Computed values

r²SCAN predicts that Nb2VN3 (Amm2) has an electronic density of states near the Fermi level (within about 0.2 eV) of 0.136 states/eV per atom.

WC gives RuAu3 (P-6m2) an electronic density of states near the Fermi level (within about 0.2 eV) of 0.820 states/eV per atom, a ⟨vF⟩ of 4.341 10⁵ m/s, an electron spin polarization in an energy window around EF of 15.54 % and a highest spin magnetic moment among all atomic sites of 0.876 Bohr magnetons.

optB88-vdW predicts that LaNiSb (P63/mmc) has an electronic density of states near the Fermi level (within about 0.2 eV) of 0.491 states/eV per atom.

r2SCAN+rVV10 gives MnVF6 (R-3) an electronic density of states near the Fermi level (within about 0.2 eV) of 0.467 states/eV per atom, an electron spin polarization in an energy window around EF of 100 % and a highest spin magnetic moment among all atomic sites of 4.132 Bohr magnetons.

r²SCAN predicts that Zn3Ga (R-3m) has an electronic density of states near the Fermi level (within about 0.2 eV) of 0.257 states/eV per atom, a ⟨vF⟩ of 11.81 10⁵ m/s, a Drude plasma energy ħω_p averaged over directions of 10.52 eV, a basal-plane Drude plasma energy ħω_p of 11.39 eV, an ωp ∥ c of 8.518 eV and a bulk resistivity × MFP, directional mean of 7.047 10⁻¹⁶ Ω m².

MS-B86bl gives BaIrGe3 (I4mm) an electronic density of states near the Fermi level (within about 0.2 eV) of 0.354 states/eV per atom.

WC gives HfNi2P2 (P-3m1) (lattice parameters set to TaNi2P2 values) an electronic density of states near the Fermi level (within about 0.2 eV) of 0.701 states/eV per atom.

HSE03 predicts that Ba3PtAu2Sb3 (R32) has an electronic density of states near the Fermi level (within about 0.2 eV) of 0.187 states/eV per atom.